Simulation summary

* TbSeBr in Pmmn: HSE06 (remark: 4f levels left out) calculated band gap 3.2 eV
* K2UTeO7 in P2_1/c: HSE06 calculated band gap 3.9 eV
* K3Tb3PaS8 in R-3m: HSE06 (remark: 4f levels left out) calculated band gap 1.8 eV
* WMoTe2Se2 in P3m1: HSE06 calculated band gap 0.6 eV